First-principles data

CuMnPu₂O₈ in Cmmm was studied in r2SCAN+U, where its total magnetic moment per atom equals 0.7 μ_B/atom.

HfFeAl3 in Pnma was studied in r2SCAN, where its total magnetic moment per atom equals 0.0 μ_B/atom.

Tl2MnAuBr6 in P1 was studied in r2SCAN+U+rVV10, where its total magnetic moment per atom equals 0.4 μ_B/atom.

Li4CuTeO6 in C2 was studied in r2SCAN+U, where its total magnetic moment per atom equals 0.0 μ_B/atom.